Calculations on scandium substituting for silicon (Sc$_{\mathrm{Si}}$) in α-quartz silicon(IV) oxide (P3$_2$21) (charge 0, spin 1/2, about C1 symmetry, nucleus: Si with 4 O at 1.59 to 1.63 Å, 4.18 Å from the atom with the most spin) with r²SCAN on HSE06 geometries (remark: HSE06, which gave the structure, may spread the hole too far; the isotropic part lacks core polarization) yield a Si-29 contact hyperfine constant of 7.23 MHz and a silicon-29 dipolar hyperfine coupling constant (A∥ − A$_{iso}$)/2 of -0.50 MHz.
Calculations on a Ga atom (bonded to 5 O; 3.93 Å from the defect) at an O vacancy holding one H (charge +1; as H on metal; the missing O was bonded to 1 In, 1 Ga and 1 Zn; nearest metals In at 2.1 Å, Zn at 2.4 Å, Ga at 3.3 Å, In at 3.5 Å and Zn at 3.7 Å) in InGaZnO$_4$ in a low-density amorphous state at 5.24 g/cm³ with r2SCAN meta-GGA (remark: such values missed their lab check; a learned potential made the glass; includes a lasting rearrangement of the glass) yield a ⁷¹Ga quadrupolar coupling constant C_Q of 17.5 MHz and an asymmetry parameter η of the electric field gradient tensor of 0.60.